DFT results

clean (001) surface of C54-phase TiSi2 compared with an amorphous HfO2 surface bearing 6.7 OH/nm², initial uptake of tetrakis(dimethylamido)hafnium after the inhibitor 3-hexyne (100 Pa; a layer with a one-molecule gap in each cell wherever it stays), precursor partial pressure 10 Pa by transition-state theory on optB88-vdW//r²SCAN+rVV10 (no better than guessing on published processes) (remark: r2SCAN+rVV10 missed its lab check on sticking probabilities; first steps on ideal surfaces, not a film's selectivity; one patch of a glass that a learned potential made; the slab has a lower form; this approach missed its lab check on selectivity; uptake on TiSi2(001) is rough) → log10(rate on TiSi2(001) / rate on HfO2) at 250 °C -4.8, log10(rate on TiSi2(001) / rate on HfO2) at 350 °C -5.8